## α-cristobalite SiO2(101) terminated by 4.9 non-geminal single silanol groups per nm², reaction O-Cu(dmap)* + H2 → O-CuH* + Hdmap (co-reactant's ligand exchange; following O-H* + Cu(dmap)2 → O-Cu(dmap)* + Hdmap; the grafted Cu is bonded to one O and one OH of the surface; dmap = 1-dimethylamino-2-propoxo), 1.63 nm² cell
rev-vdW-DF2//r2SCAN+rVV10 results
remark: r2SCAN+rVV10 missed its lab check on barriers; the reference surface relaxed to a lower form
activation barrier from the adsorbed state: 1.14 eV
energy of the transition state above the separated reactants: 1.09 eV
reverse reaction barrier relative to the adsorbed product state: 0.74 eV
effective energy barrier including the desorption step (largest climb from any state to any later state): 1.86 eV

## β-Si3N4(0001) with 6.0 NH2 and 6.0 NH per nm², etch step (*N)SiF3 + Cl2(g) → *NCl + SiClF3(g) (Cl2 breaking the last Si-N back bond; once the site has reacted with 2 HF; the site also has a dative bond), 1.50 nm² cell
r2SCAN+rVV10 results
remark: this method missed its lab check on barriers; a higher saddle may lie on the way; a lower path may exist; other bonds change too; the reference surface relaxed to a lower form
energy barrier from the adsorbed reactants to the transition state: 1.19 eV
ΔETS vs. isolated reactants: 0.80 eV
overall Ea (max. rise from any state to a later one, incl. desorption): 1.19 eV

## (100) germanium with a 2×1 dimer reconstruction and every dimer atom singly H-terminated, etch step (*Ge)2(*GeH)GeH + F2(g) → (*Ge)2(*GeH)GeF + HF(g) (F2 replacing H), 1.28 nm² cell
r2SCAN+rVV10 results
remark: this method missed its lab check on barriers; a lower path may exist; for an etchant aimed at that atom, though a free one may go elsewhere; no saddle was found
reaction barrier relative to the initial structure of the pathway: 0.00 eV

## Si(111), with one H on each top Si atom, etch step (*Si)SiI3 + HF(g) → *SiH + SiI3F(g) (HF breaking the last Si-Si back bond), 1.15 nm² cell
HSE06-D3(BJ)//r2SCAN+rVV10 results
remark: r2SCAN+rVV10 missed its lab check on barriers; a lower path may exist
energy barrier from the adsorbed reactants to the transition state: 2.25 eV
ΔETS vs. isolated reactants: 2.04 eV
activation energy of the reverse reaction starting from the adsorbed products: 2.87 eV